Calculated properties

formula & space group & observed & theory & enthalpy of formation [eV atom⁻¹] \\
\hline
KNbSe2 & R3m & - & r2SCAN+rVV10 & -1.20 \\
Bi2 Sb1 Se3 & P-3m1, no. 164 & - & r2SCAN+D4 & -0.36 \\
Te3S5 & P-1 & - & r2SCAN+rVV10 & 0.07 \\
Ag1 C12 La20 Mn8 Sb7 & Fm-3m, no. 225 & - & r2SCAN meta-GGA & -0.69 \\
dichromium nitride & Pnnm, no. 58 & Cr2N (P-31m): formation enthalpy = -125.52 kJ/mol, or -0.43364 eV/atom (single crystal, 298.15 K, adopted from combustion calorimetry and nitrogen equilibrium pressures) & r2SCAN meta-GGA & -0.43 \\
O5 Ru1 V2 & P2$_1$/c, no. 14 & - & HSE06 hybrid DFT & -2.14 \\
Ba2 Sb6 Si1 & C2/m, no. 12 & - & r2SCAN meta-GGA & -0.57 \\
Ca1 Fe1 In3 O4 & R-3m, no. 166 & - & r2SCAN meta-GGA & -1.60 \\
Co3Ni & P63/mmc & - & r2SCAN meta-GGA & -0.02 \\
Hg1 S3 Te1 & P3$_1$, no. 144 & - & r2SCAN meta-GGA & -0.04 \\
Fe4W2O9 & C2 & - & r2SCAN+U & -1.72 \\
Ni1 O5 Sb2 Zn1 & P1, no. 1 & - & r2SCAN+U+rVV10 & -1.38 \\
Te7 Ti3 & P2$_1$/m, no. 11 & - & r2SCAN+rVV10 & -0.73 \\
Mg1 N2 V1 & P2/c, no. 13 & - & r2SCAN meta-GGA & -1.15 \\
Ag1 Cr1 Ir2 & P4/mmm, no. 123 & - & r2SCAN meta-GGA & 0.25 \\
Pt1 S3 Sr1 & Pnma, no. 62 & - & r2SCAN meta-GGA & -1.21 \\
C2 Cu1 Mn1 O6 & P2$_1$/c, no. 14 & - & r2SCAN+U & -1.55 \\
Zr3Fe3Ga2Si & P-62m & - & r2SCAN meta-GGA & -0.48 \\
AlV2O4 & Cm & - & r2SCAN+U & -2.77 \\
AlGe3N5 & P63mc & - & r2SCAN meta-GGA & -0.39 \\
Cu3SiO3 & P1 & - & r2SCAN meta-GGA & -1.43 \\
C3 Cr1 Mo3 & Pmmn, no. 59 & - & r2SCAN meta-GGA & -0.01 \\
Pa1 Rb2 Te6 Ti1 & Fm-3m, no. 225 & - & r2SCAN+rVV10 & -0.93 \\
As1 Hf1 La1 O6 & Pc, no. 7 & - & r2SCAN+rVV10 & -3.02 \\